Simulation summary

CoPSe (cobalt phosphoselenide) (space group P2₁/c), (100) surface plane, 5.5 Å thick
functional: DFT-HSE06
IP: 5.3 eV

Na₃Sr₃Sb₂Bi (space group P6̄2m), (101̄0) surface plane, 21.3 Å thick
functional: DFT-r2SCAN
IP: 2.9 eV

TiHfS₂Se₂ (space group C2/m), sheet, 1L
functional: SCAN+rVV10
IP: 5.8 eV

ordered In₀.₅Al₀.₅Te (space group R3m), (112̄0) surface plane, 10.1 Å thick
functional: DFT-r2SCAN
IP: 4.9 eV

ZnHgCdSe₃ (space group Cm), (010) surface plane, 8.4 Å thick
functional: DFT-PBEsol
IP: 5.6 eV

ordered FrBr₀.₄I₀.₆ (space group C2/m), (110) surface plane, 10.1 Å thick
functional: r2SCAN+D3(BJ)-ATM
IP: 5.3 eV

CaMnF6 (space group C2/m), (100) surface, 3.9 Å film
functional: DFT-HSE06
IP: 9.9 eV

Sc₄YN₅ (space group I4/m), (100) surface plane, 14.4 Å thick
functional: DFT-HSE06
IP: 4.0 eV

ordered Sn₀.₅Ge₀.₂₅Si₀.₂₅ (space group P2₁/m), (001) surface plane, H-capped slab of thickness 20.9 Å
functional: r2SCAN+rVV10
IP: 4.5 eV

TlFrCl₃, (110) film, ca. 8 Å thick, outermost chlorine exchanged for fluorine
functional: DFT-r2SCAN
IP: 6.3 eV

K2SbBr5 (space group C2), (001) surface, 15.7 Å film
functional: DFT-r2SCAN
IP: 5.9 eV

VAgBaTe₃ (space group P2₁/m), (010) surface plane, 8.5 Å thick
functional: DFT-r2SCAN
IP: 4.4 eV

PbO₂ (lead dioxide) (space group C2/m), (001) surface plane, 8.4 Å thick
functional: DFT-r2SCAN
IP: 7.8 eV

Ga₃InP₂As₂ (space group Cm), (010) surface plane, 6.0 Å thick
functional: DFT-r2SCAN
IP: 5.4 eV

InGeO₃ (space group P3̄1m), (101̄0) surface plane, 18.5 Å thick
functional: DFT-r2SCAN
IP: 5.8 eV

GeO₂ (germanium dioxide), (001) film, ca. 10 Å thick, outermost oxygen exchanged for selenium
functional: DFT-PBEsol
IP: 6.4 eV